We ran r2SCAN on wurtzite GaN with Ca on 8.33% of the cation sites and Hf on 8.33% of the cation sites ((0001) film at +2% biaxial strain, one quasi-random Ga40Ca4Hf4N48 cell) (remark: not checked against measurements) and found that its ε_11^S (static, ⊥ c) is 11.05 and its κ_33 (static, fixed strain) is 12.86.